First-principles data

Task: estimate the r2SCAN+U result for BaLaCoTaO₆ (Cm).
Answer: unsigned on-site spin magnetic moment (Co, w/ SOC) 2.62 Bohr magnetons

Q: What does DFT (r2SCAN) give for Na₃ThF₇ (Cm)?
A: The Bader partial charge averaged over Na sites is 0.91 e, the Bader partial charge averaged over Th sites is 2.98 e and the Bader partial charge averaged over F sites is -0.82 e.